{"compound": "rutile CrO2", "space_group": "P42/mnm", "system": "(100) surface, 8.8 Å film", "method": "DFT (PBEsol)", "density of states within about 0.2 eV of the Fermi energy [states/eV per atom]": 0.372, "spin polarisation in the vicinity of the Fermi level [%]": 99.96}
{"compound": "6R-CaSi2", "space_group": "R-3m, no. 166", "system": "(11-20) surface plane, 9.7 Å thick film", "method": "DFT (r2SCAN)", "density of states within about 0.2 eV of the Fermi energy [states/eV per atom]": 0.314}
{"compound": "Se4 Sn1 Zr1", "space_group": "P2/m, no. 10", "system": "two-dimensional (2D) nanosheet, 2-layer slab", "method": "DFT (PBEsol)", "density of states within about 0.2 eV of the Fermi energy [states/eV per atom]": 0.227}
{"compound": "CGeSi4", "space_group": "Imm2", "method": "rev-vdW-DF2", "density of states within about 0.2 eV of the Fermi energy [states/eV per atom]": 0.060}
{"compound": "PtNiTe2", "space_group": "P-3m1", "system": "(10-10) surface, 3.6 Å film", "method": "optB88-vdW", "density of states within about 0.2 eV of the Fermi energy [states/eV per atom]": 0.508}
{"compound": "Ni2SbTe2", "space_group": "P63/mmc", "system": "sheet, 2 layers", "method": "rev-vdW-DF2", "density of states within about 0.2 eV of the Fermi energy [states/eV per atom]": 0.524}
{"compound": "η-AuSn4", "space_group": "Ccce, no. 68", "system": "(001) surface plane, 10.0 Å thick film", "method": "DFT (LDA)", "density of states within about 0.2 eV of the Fermi energy [states/eV per atom]": 0.459}
{"compound": "ZrTi4N5", "space_group": "Immm", "system": "(001) surface, 15.1 Å film", "method": "DFT (PBEsol)", "density of states within about 0.2 eV of the Fermi energy [states/eV per atom]": 0.434}